Computed values

formula; symmetry; case; theory; remark; result; measured
trigonal CaAl2Si2(11-20); P-3m1, No. 164; 6.2 Å film; PBE; -; density of states N(E) averaged over approximately EF ± 0.2 eV 0.267 states/eV per atom; -
orthorhombic RhGe (rhodium germanide); Pnma, No. 62; (001) facet, 6.5 Å film; r2SCAN; doubtful; density of states N(E) averaged over approximately EF ± 0.2 eV 0.265 states/eV per atom; -
trigonal CrMo3C2N2(11-20); P-3m1, No. 164; 7.1 Å film; PBEsol; doubtful; density of states N(E) averaged over approximately EF ± 0.2 eV 0.664 states/eV per atom; -
cubic MnZn; Pm-3m, No. 221; -; LDA; -; "density of states N(E) averaged over approximately EF ± 0.2 eV 0.598 states/eV per atom; average Fermi velocity 2.755 10⁵ m/s; spin polarization P close to the Fermi level -62.41 %; maximum local spin moment 2.643 Bohr magnetons"; Mn0.50Zn0.50 (alloy, β1, CsCl type, Pm-3m): ordered moment 3.4 μB (for Mn, canted, total Mn moment, neutron diffraction)
tetragonal NbH (niobium monohydride); I4/mmm, No. 139; -; LDA; -; "density of states N(E) averaged over approximately EF ± 0.2 eV 0.542 states/eV per atom; average Fermi velocity 4.746 10⁵ m/s"; -
HfZr2N3; C2/m; (010) surface, 14.4 Å film; r2SCAN; -; density of states N(E) averaged over approximately EF ± 0.2 eV 0.345 states/eV per atom; -
AgIn2; -; thin (101)-oriented layer, about 9 Å thick, with Au for the outermost In; LDA; doubtful; density of states N(E) averaged over approximately EF ± 0.2 eV 0.408 states/eV per atom; -
ScTaC2; R-3m; (11-20) surface, 7.9 Å film; PBE; -; density of states N(E) averaged over approximately EF ± 0.2 eV 0.343 states/eV per atom; -